Simulation summary

Calculations on WAl5 (P6322) with rev-vdW-DF2 yield an E_f of -0.15 eV/atom.
Calculations on zinc-blende CuCl (F-43m) with RPBE//rev-vdW-DF2 (remark: not checked against measurements; has imaginary modes) yield an E_f of -0.34 eV/atom. When CuCl (F-43m) is measured, the formation enthalpy is -137.2 kJ/mol, or -0.711 eV/atom (nantokite, 298 K).
Calculations on beta-PdH with r2SCAN+rVV10//rev-vdW-DF2 (remark: not checked against measurements; counts from a falsely ferromagnetic state of an element; has imaginary modes) yield an E_f of -0.08 eV/atom.
Calculations on V8C7 (P4332) with RPBE//rev-vdW-DF2 (remark: not checked against measurements) yield an E_f of -0.53 eV/atom.